First-principles data

the gas-phase dissociation GaH(OH2)⁺ → GaH + H2O⁺; ωB97M-V//ωB97X-D3(BJ) (remark: not checked against measurements); dissociation energy at 0 K: 5.35 eV
the gas-phase dissociation GaHF2⁺ (rearranged) → GaF2 + H⁺; ωB97M-V//ωB97X-D3(BJ) (remark: not checked against measurements); dissociation energy at 0 K: 6.75 eV
bond cleavage in gaseous PF2Cl⁻ yielding PF2⁻ and a neutral Cl atom; ωB97M-V//ωB97X-D3(BJ) (remark: not checked against measurements); dissociation energy at 0 K: 3.55 eV
gas-phase dissociation CH2=C=O⁻ → CO + CH2⁻, parent molecule: ketene; ωB97M-V//ωB97X-D3(BJ) (remark: not checked against measurements; the ion is at best metastable); dissociation energy at 0 K: 2.41 eV
bond cleavage in gaseous TaOBr⁻ yielding TaO⁻ and a neutral Br atom; ωB97M-V//ωB97X-D3(BJ) (remark: not checked against measurements); dissociation energy at 0 K: 4.70 eV
OH⁺ + La dissociation channel of gaseous La(OH)⁺; ωB97M-V//ωB97X-D3(BJ) (remark: not checked against measurements; an atom's spin-orbit lowering may be too small); dissociation energy at 0 K: 13.03 eV
gas-phase dissociation CF3C≡CF⁻ → CF3 + C2F⁻, parent molecule: tetrafluoropropyne; ωB97M-V//ωB97X-D3(BJ) (remark: not checked against measurements); dissociation energy at 0 K: 3.02 eV
loss of CO⁺ from gaseous Fe(CO)(NO)2⁺ to leave neutral Fe(NO)2; ωB97M-V//ωB97X-D3(BJ) (remark: not checked against measurements; spin-contaminated); dissociation energy at 0 K: 7.33 eV
gas-phase dissociation Si(tBu)F2⁻ → SiF2 + tBu⁻; ωB97M-V//ωB97X-D3(BJ) (remark: not checked against measurements); dissociation energy at 0 K: 3.21 eV
the gas-phase dissociation BEtCl2⁻ → BEtCl⁻ + Cl; ωB97M-V//ωB97X-D3(BJ) (remark: not checked against measurements; the ion is at best metastable); dissociation energy at 0 K: 4.51 eV
the gas-phase dissociation Ru(allyl)2(CO)⁺ → Ru(allyl)(CO) + allyl⁺; ωB97M-V//ωB97X-D3(BJ) (remark: not checked against measurements); dissociation energy at 0 K: 4.04 eV
gas-phase fragmentation [Pt(CO)2(OH2)]⁺ → [Pt(CO)(OH2)]⁺ + CO; ωB97M-V//ωB97X-D3(BJ) (remark: not checked against measurements; a structure keeps a stray imaginary mode); dissociation energy at 0 K: 0.94 eV
gas-phase cleavage of the parent ion SiHFI2⁺ into the fragment ion SiHI2⁺ and atomic F; ωB97M-V//ωB97X-D3(BJ) (remark: not checked against measurements); dissociation energy at 0 K: 4.15 eV
the gas-phase dissociation In(dmp)⁺ → In⁺ + dmp, dmp: 3-dimethylaminopropyl; ωB97M-V//ωB97X-D3(BJ) (remark: not checked against measurements); dissociation energy at 0 K: 1.89 eV
the gas-phase dissociation BCl2Br⁻ → BCl2⁻ + Br; ωB97M-V//ωB97X-D3(BJ) (remark: not checked against measurements); dissociation energy at 0 K: 3.40 eV
gas-phase dissociation Se(OEt)2⁻ → Se(OEt) + OEt⁻; ωB97M-V//ωB97X-D3(BJ) (remark: not checked against measurements); dissociation energy at 0 K: 1.57 eV
gas-phase dissociation Ti(OMe)4(OH2)⁺ → Ti(OMe)3(OH2)⁺ + OCH3; ωB97M-V//ωB97X-D3(BJ) (remark: not checked against measurements); dissociation energy at 0 K: 0.81 eV
gas-phase dissociation Rh(allyl)3⁺ → Rh(allyl)2⁺ + allyl; ωB97M-V//ωB97X-D3(BJ) (remark: not checked against measurements); dissociation energy at 0 K: 1.31 eV
the gas-phase dissociation AlBr3(PMe3)⁺ → AlBr2(PMe3) + Br⁺; ωB97M-V//ωB97X-D3(BJ) (remark: not checked against measurements); dissociation energy at 0 K: 7.23 eV
the gas-phase dissociation HNiPr2⁺ → NHiPr⁺ (rearranged) + iPr, parent molecule: diisopropylamine; ωB97M-V//ωB97X-D3(BJ) (remark: not checked against measurements); dissociation energy at 0 K: 0.44 eV
the gas-phase dissociation RuCpCl(CO)⁻ → RuCl(CO) + Cp⁻; ωB97M-V//ωB97X-D3(BJ) (remark: not checked against measurements; a ground state's spin is unsure); dissociation energy at 0 K: 4.01 eV
gas-phase dissociation InMe2(OCH2CF3)⁺ → InMe2⁺ + OCH2CF3; ωB97M-V//ωB97X-D3(BJ) (remark: not checked against measurements); dissociation energy at 0 K: 0.85 eV
the gas-phase dissociation Sn(OMe)2⁻ → Sn(OMe) + OCH3⁻; ωB97M-V//ωB97X-D3(BJ) (remark: not checked against measurements); dissociation energy at 0 K: 2.69 eV
the gas-phase dissociation Ga(SiCl3)Cl2⁻ → GaCl2 + SiCl3⁻; ωB97M-V//ωB97X-D3(BJ) (remark: not checked against measurements); dissociation energy at 0 K: 1.92 eV